{"compound": "MgV3O6", "space_group": "No. 1", "method": "r2SCAN+U", "total magnetic moment per atom [μB/atom]": 0.50}
{"compound": "LiFe(AsO4)(OH)", "space_group": "P-1", "method": "r2SCAN+U", "total magnetic moment per atom [μB/atom]": 0.00}
{"compound": "Ba(O2)2 (barium superoxide)", "space_group": "No. 14", "method": "DFT (r2SCAN)", "total magnetic moment per atom [μB/atom]": 0.40}
{"compound": "BaSr2CoO5", "space_group": "No. 140", "method": "r2SCAN+U", "total magnetic moment per atom [μB/atom]": 0.00}
{"compound": "Sr2CoIrO6", "space_group": "No. 2", "method": "r2SCAN+U", "total magnetic moment per atom [μB/atom]": 0.00}
{"compound": "CrW3S8", "space_group": "No. 187", "method": "r2SCAN+rVV10", "total magnetic moment per atom [μB/atom]": 0.00}
{"compound": "Ca2NbVO6", "space_group": "No. 14", "method": "r2SCAN+U", "total magnetic moment per atom [μB/atom]": 0.00}
{"compound": "RbEuO2", "space_group": "No. 166", "method": "DFT (r2SCAN)", "total magnetic moment per atom [μB/atom]": 1.50}